Calculated properties

compound	case	method	remark	transition level above valence band of Si (+1/0) [eV]
trivalent Si center back-bonded to two Si atoms and one O atom near the Si(001)/HfSiO₄ interface	interface 1 (HfSiO₄ on the upper Si(001) face), 0.7 Å into the Si	DFT-r2SCAN	one site in one model; the same calculation in HSE06 failed its lab check	0.05
near-interface Si dangling bond with two O and one Si back-bonds at SiO₂ on Si(111)	depth in a-SiO₂ = 1.4 Å, relative to interface 1	DFT-r2SCAN	one site in one model; the same calculation in HSE06 missed its lab check	0.32
V_N near the Si₄O₅N₂/Si(001) interface	distance to interface 2 = 1.0 Å, in a-Si₄O₅N₂, Si coordination number 3	HISS	one site in one model; the defect moves or rebonds away from this site; the same calculation in HSE06 missed its lab check	0.60